Computed values

| crystal | space group | system | theory | remark | result |
|---|---|---|---|---|---|
| silicon-I | - | Ga–Au defect pair (Ga_Si–Au_Si), lowest-energy configuration for each charge state | r2SCAN | the spin is unsure | transition level above valence band (0/-1) 0.51 eV; pressure coefficient of the transition level's height above the valence band (0/-1) -3 meV/GPa; pressure coefficient of the transition level's depth below the conduction band (0/-1) -15 meV/GPa |
| Si2N2O | Cmc21 | F on O's site next to P on Si's site, in its lowest form at each charge | r2SCAN | not checked against measurements | transition level above valence band (+1/0) 1.66 eV; pressure coefficient of the transition level's height above the valence band (+1/0) 40 meV/GPa; pressure coefficient of the transition level's depth below the conduction band (+1/0) 27 meV/GPa |
| zircon-type ZrSiO4 | - | K dopant on a Si site | r2SCAN with HSE06 band edges + a polaron self-interaction correction | a charge may not be stable; the host's gap may be too narrow; the carriers probably lie mostly on the host's atoms | transition level above valence band (-1/-2) 2.87 eV; transition level below conduction band (-1/-2) 3.58 eV; transition level above valence band (-2/-3) 3.00 eV; transition level below conduction band (-2/-3) 3.45 eV |
| ferroelectric lithium tantalate | - | Ni dopant on a Ta site | G0W0@r2SCAN + r2SCAN relaxation energies | less sure for a partly filled d or f shell; the carriers may be the host's own; a charge may not be stable; the host's gap is unsure; not converged with the cell's size; not checked against measurements | transition level above valence band (+3/+2) 0.88 eV |
| 4H-silicon carbide | P6_3mc, hexagonal | missing Si atom adjacent to a vanadium dopant on a Si site, lowest-energy configuration for each charge state | HSE06 | the spin is unsure; not checked against measurements | transition level above valence band (-1/-2) 2.40 eV; pressure coefficient of the transition level's height above the valence band (-1/-2) 1 meV/GPa; pressure coefficient of the transition level's depth below the conduction band (-1/-2) 1 meV/GPa |
| F adatom adsorbed above the outer S atomic plane of free-standing monolayer Janus 2H-WSSe | - | - | rev-vdW-DF2 | such values missed their lab check | transition level above valence band (+1/0) 0.38 eV; transition level below conduction band (+1/0) 1.37 eV; transition level relative to the vacuum level (+1/0) -5.26 eV; transition level above valence band (0/-1) 0.96 eV; transition level below conduction band (0/-1) 0.79 eV; transition level relative to the vacuum level (0/-1) -4.68 eV |
| ZnTe (zinc telluride) | F-43m, cubic | interstitial H, total spin moment of 0 μB in the +1 charge state and 1 μB in the 0 charge state | HSE06 | one charge is never the lowest (negative U) | transition level above valence band (+1/0) 1.60 eV; transition level below conduction band (+1/0) 0.64 eV |
| α-alumina | R-3c, rhombohedral | H–Ga defect pair (H_i–Ga_Al), spin magnetic moments of 0 and 1 μB in charge states +1 and 0, respectively, metastable in charge state +1 | HISS | one charge is never the lowest (negative U); this method missed its lab check | transition level above valence band (+1/0) 6.72 eV; transition level below conduction band (+1/0) 2.73 eV |
| Pb2ZrTiO6 (PZT 50/50) | R3m, rhombohedral | Er dopant on a Pb site, substitutional site 3a, coordination number 9 with O ligands, mean bond length at the site 2.77 Å | r2SCAN with HSE06 band edges + a polaron self-interaction correction | the host's gap is unsure; this method missed its lab check; 4f levels left out | transition level above valence band (+1/0) 3.33 eV; transition level below conduction band (+1/0) 0.55 eV |
| HfZrO4 (HZO) | Pc, monoclinic | vacancy–Mg defect pair (V_O–Mg_Hf), alloy with ordered site occupancies, energetically preferred defect structure taken separately for each charge | HSE06 | its two charges lie on unlike sites or axes; not checked against measurements | transition level above valence band (-1/-2) 4.53 eV; pressure coefficient of the transition level's height above the valence band (-1/-2) -9 meV/GPa; pressure coefficient of the transition level's depth below the conduction band (-1/-2) 20 meV/GPa |
| cassiterite (tin dioxide) | - | Pd dopant on a Sn site, total spin moment of 1 μB in the +1 charge state and 0 μB in the 0 charge state | HSE06 | - | transition level above valence band (+1/0) 0.25 eV; transition level below conduction band (+1/0) 2.61 eV |
| CaF2 | Fm-3m | O on F's site, net spin 1 μB at charge +2 and 0 μB at charge +1 | r2SCAN | one charge would lose its carrier to a band; this method missed its lab check | transition level above valence band (+2/+1) -0.06 eV; transition level below conduction band (+2/+1) 8.09 eV |
| monoclinic hafnium oxide | - | Al–Al defect pair (Al_Hf–Al_Hf), spin magnetic moments of 0 and 1 μB in charge states 0 and -1, respectively, metastable in charge state -1 | HSE06 | one charge is never the lowest (negative U) | transition level above valence band (0/-1) 2.41 eV; transition level below conduction band (0/-1) 3.31 eV |
| CdMg3Te4 | P-43m, cubic | Zr dopant on a Cd site, ordered alloy | G0W0@r2SCAN + r2SCAN+rVV10 relaxation energies | spin-orbit coupling matters here, and is left out; less sure for a partly filled d or f shell; the host's gap may be too narrow; not converged with the cell's size; not checked against measurements | transition level above valence band (+2/+1) 1.49 eV |
| MgO (magnesium oxide) | Fm-3m, cubic | Nb dopant on a Mg site, total spin moment of 2 μB in the +1 charge state and 3 μB in the 0 charge state | r2SCAN | this method missed its lab check | transition level above valence band (+1/0) 3.87 eV; transition level below conduction band (+1/0) 1.83 eV |
| bixbyite indium oxide | - | O–Ga defect pair (O_i–Ga_In), lowest-energy configuration for each charge state | r2SCAN | not checked against measurements | transition level above valence band (+1/0) 0.41 eV; pressure coefficient of the transition level's height above the valence band (+1/0) -10 meV/GPa; pressure coefficient of the transition level's depth below the conduction band (+1/0) 44 meV/GPa |
| α-tellurium dioxide | P4_12_12, tetragonal | interstitial C | DD-RSH-CAM | a lower state may be missing; the host's gap may be too wide; this method missed its lab check | transition level above valence band (+2/+1) 3.39 eV; transition level below conduction band (+2/+1) 1.58 eV |
| wurtzite BeO | P63mc | interstitial H, net spin 1 μB at charge 0 and 0 μB at charge -1 | DD-r2SCAN | one charge is never the lowest (negative U) | transition level above valence band (0/-1) 5.99 eV; transition level below conduction band (0/-1) 5.72 eV |
| interstitial Ni inside the layer in free-standing monolayer 1T-SnS2 | - | - | rev-vdW-DF2 | the same atoms are lower as another defect; a charge between them is left out, and may be lower; such values missed their lab check | transition level above valence band (+2/0) 0.00 eV; transition level below conduction band (+2/0) 1.49 eV |
| ZnMgSe2 | P-4m2, tetragonal | Pt dopant on a Mg site, ordered alloy | DD-RSH-CAM | spin-orbit coupling matters here, and is left out; less sure for a partly filled d or f shell; a charge may not be stable | transition level above valence band (+2/+1) 0.02 eV; transition level below conduction band (+2/+1) 3.73 eV |
| wurtzite gallium nitride | - | vacancy–S defect pair (V_N–S_N), total spin moment of 0 μB in the +2 charge state and 1 μB in the +1 charge state | HISS | the pair isn't bound at some charges; this method missed its lab check | transition level above valence band (+2/+1) 2.88 eV; transition level below conduction band (+2/+1) 1.18 eV |
| an adatom of Al on the S face on free-standing monolayer MoSSe (Janus 2H) | - | - | r2SCAN+rVV10+SOC | depends on the cell's size; a carrier spreads over the cell; such values missed their lab check | transition level above valence band (+1/0) 1.19 eV; transition level below conduction band (+1/0) 0.41 eV; transition level relative to the vacuum level (+1/0) -4.62 eV |
| InGaZnO4 (IGZO) | P2/m, monoclinic | vacancy–W defect pair (V_Ga–W_In), cation-ordered structure, In site coordinated by 6 O, average distance 2.19 Å, total magnetic moment 2 μB for q = +2 and 1 μB for q = +1 | r2SCAN | one charge would lose its carrier to a band; this method missed its lab check | transition level above valence band (+2/+1) -0.09 eV; transition level below conduction band (+2/+1) 1.88 eV |
| anatase titanium dioxide | I4_1/amd, tetragonal | N dopant on an O site, spin magnetic moments of 1 and 0 μB in charge states +2 and +1, respectively, metastable in charge state +2 | DD-r2SCAN | one charge is never the lowest (negative U) | transition level above valence band (+2/+1) 2.60 eV; transition level below conduction band (+2/+1) 1.37 eV |